r2SCAN+rVV10 gives the band of the bend of OH bonded to Hf and Si (one mode per cell) at the reacting site after the step Hf-O-H* + ZnEt2 → Hf-O-ZnEt* + C2H6 (earlier: HfCl4 binds at O-H and loses Cl as HCl, then H2O replaces the grafted group's Cl with OH, releasing HCl (three times)) on alpha-cristobalite SiO₂ (101) surface carrying 4.9 × 10¹⁴ single silanols/cm² (cell area 1.6 nm²) (remark: such values missed their lab check in r2SCAN+rVV10; the product may have lower forms) a harmonic wavenumber of 1012 cm-1.